Computed values

NpOTe (P4/nmm) by r2SCAN → E$_{form}$ -2.48 eV/atom